Computed values

formula, case, functional, remark, QB(Cs) [e], total magnetic moment [μ_B]
added Cs atom in a-Si2N2O, "charge +1, mean over cells' lowest sites", DFT-r2SCAN, a learned potential made the glass; the guest binds to a flaw of the glass in some cells, 0.86, 0.0